Simulation summary

Q: What does r²SCAN give for Sr2PbSnO6 in P21/c?
A: The lattice constant a is 5.800 Å, the lattice constant b is 5.871 Å and the lattice constant c is 10.06 Å.